Calculated properties

Within vdW-DF2, Ga on the Pt site (next to 2 Co, 4 Fe, 2 Ni and 4 Pt) in Fe4Co2Pt5Ni5 (Amm2) (on 1 of 10 sublattice sites) (remark: doubtful: it includes the strain energy of another functional's geometry) is found to have a substitution energy E_sub of -0.29 eV. The neutral Sn vacancy (site 2 of 3) in Sn5Ge11 (P-4m2) (Sn-rich limit, 32-atom supercell) was studied in HSE06 (remark: doubtful: it includes the strain energy of another functional's geometry), where its E_form equals 3.04 eV. W3S4Te2 (Cm) was studied in r2SCAN+D3(BJ), where its formation energy equals -0.65 eV per atom. The (10-10) facet of CdCo2F6 (P-31m) (9.0 Å slab) was studied in HSE06, where its EA equals 3.32 eV. The (001) facet of Sr3In2P4 (Pnnm) (8.6 Å slab) was studied in LDA, where its E_vac − E_VBM equals 4.17 eV. Hf substituting for Ta in K3Ta2BiO9 (P-3m1) (1 in 4) was studied in r2SCAN (remark: doubtful: the moment doesn't fit the electron count, so bands are partly filled on this k-mesh), where its net magnetic moment of the simulation cell (spin only) equals 0.518 μ_B and its maximum atom-resolved spin moment equals 0.067 μ_B. Fe on the Ti site in L12 TiPd3 (on 1 of 8 sublattice sites) was studied in HSE12s, where its spin polarization P close to the Fermi level equals -4.04 %, its net magnetic moment of the simulation cell (spin only) equals 4.981 μ_B and its maximum atom-resolved spin moment equals 4.125 μ_B. Al on the Si site (site 1 of 2) in HfWSi2C4 (P3m1) (on 1 of 8 sublattice sites) was studied in PBEsol, where its DOS within ~0.4 eV of EF equals 0.343 states/eV per atom.